Simulation summary

With r²SCAN, we obtain for Sr5Pb3F (space group I4/mcm) an incompressibility of 32 GPa.
With r²SCAN, we obtain for Li$_{14}$Mn$_2$S$_9$ (space group P$\bar{3}$, No. 147) an average QTAIM charge of Li of 0.88 e, an average QTAIM charge of Mn of 1.13 e and an average QTAIM charge of S of -1.63 e.
With r²SCAN, we obtain for Sc$_4$BiAs$_2$ (space group Cmcm, No. 63) an atomic volume of 23.1 Å³/atom.
With r²SCAN, we obtain for V$_5$WRu$_4$ (space group P4/mmm, No. 123) an ω$_p$ of 4.69 eV, an RMS Fermi velocity of 3.63 ×10⁵ m/s, an electrical resistivity times electron MFP of 8.99 ×10⁻¹⁶ Ω m², a minimum plasma frequency of 4.01 eV, a maximum plasma frequency of 4.99 eV and an electrical resistivity times electron mean free path (ρ·λ) for transport along the best axis of 7.92 ×10⁻¹⁶ Ω m².
With GW (G0W0@r²SCAN), we obtain for HgCd$_2$Te$_2$Se (space group Cmc2$_1$, No. 36) a calculated bandgap of 1.04 eV.
Calculations on Sm2O2(CO3) (space group Cmcm) with r²SCAN (remark: 4f levels left out) yield a convex hull distance ΔE$_{hull}$ of 0.0 meV/atom and a calculated density of 6.28 g/cm3.
Calculations on Sm$_2$CdGe$_2$ (space group P4/mbm, No. 127) with r²SCAN yield a Ge 4p orbital occupancy per atom of 3.1 and an occupied Ge 4p band center relative to the Fermi level of -2.59 eV.
Calculations on Zn12InGa7 (space group R-3m) with r²SCAN yield a product of resistivity and electron mean free path along the least favourable axis of 14.6 ×10⁻¹⁶ Ω m².